First-principles data

Zr4Zn2In5 (P2/m) by r²SCAN → Zr 4d partial density of states at the Fermi level per eV per Zr atom 0.54, Zn 3d partial density of states at the Fermi level per eV per Zn atom 0.011, In 5s partial density of states at the Fermi level per eV per In atom 0.007, In 5p partial density of states at the Fermi level per eV per In atom 0.13